Simulation summary

[HSE06] antiperovskite Sr3SnO [Pm-3m], N on Sn's site: (+/0) charge transition level above the VBM = 0.16 eV, donor ionization energy (+/0) = 0.00 eV
[r2SCAN] Nb2CS MAX phase, dilute solid solution of silicon (remark: it replaces S; with a chemical potential of -2.07 eV for the replaced atom): dissolution energy from the elemental solute = -0.55 eV
[r²SCAN with HSE06 band edges] 27R-SiC [R3m], N on C's site, site 3a at 0 0 0.47, in the growth that favours it most: charge-state +1 formation energy (E_F at the VB maximum) = -1.26 eV, charge-state 0 formation energy (E_F at the VB maximum) = 1.61 eV
[HSE06] ZrSiO4 [I4_1/amd, tetragonal], interstitial Al diffusion, zircon-type, charge state +3: migration barrier along [0 0 1] = 0.51 eV
[r2SCAN] Ga4LaNaS8 [Fddd, orthorhombic], self-trapped hole (STH): stabilisation energy of the self-trapped state = 0.12 eV, trap level above the valence band edge = 0.46 eV, lattice distortion energy = 0.34 eV
[HSE06] Zn2YLaAs2O2 [P4mm, tetragonal], As vacancy (V_As), crystallographic site 1a located at 0, 0, 0.46: (2-/3-) charge transition level above the VBM = 1.43 eV, (2-/3-) charge transition level below the CBM = 0.14 eV
[r²SCAN+rVV10 with HSE06 band edges] HfBa2Se2S2 [I4/mmm, tetragonal], N incorporated on the Se sublattice (N_Se) (remark: further charges may be stable): acceptor ionization energy (0/-) = 0.56 eV, (0/-) charge transition level below the CBM = 0.84 eV
[r²SCAN with HSE06 band edges] TaMg2N3 [C2/m, monoclinic], S incorporated on the N sublattice (S_N), 8j site at (0.25, 0.17, 0.27): (+/0) charge transition level above the VBM = 2.13 eV, donor ionization energy (+/0) = 0.00 eV
[r²SCAN+rVV10 with HSE06 band edges] orthorhombic Bi2Se3 [Pnma, orthorhombic], interstitial H (H_i), at the defect's most favorable μ limit: charge-state +1 formation energy (E_F at the VB maximum) = 0.16 eV, charge-state -1 formation energy (E_F at the VB maximum) = 2.53 eV
[r2SCAN] half-Heusler SnPtTh (100) surface, terminated by a half-occupied layer of Pt, with ThSn beneath: outward shift δz of outer Pt atoms with respect to mid-slab = -0.67 Å
[r²SCAN+rVV10 with HSE06 band edges] LaSbS2Br2 [P2_1/c, monoclinic], Sb-on-La antisite defect (Sb_La), Wyckoff position 4e at (0.38, 0.62, 0.26) (remark: further charges may be stable): emission FWHM at 300 K for hole capture in charge state -1 = 0.47 eV
[r²SCAN+rVV10 with HSE06 band edges] CdCu2GeTeSe3 [Cm, monoclinic], Pr incorporated on the Cd sublattice (Pr_Cd), at the defect's most favorable μ limit: charge-state +1 formation energy (E_F at the VB maximum) = 1.07 eV, charge-state 0 formation energy (E_F at the VB maximum) = 1.86 eV, charge-state -1 formation energy (E_F at the VB maximum) = 3.22 eV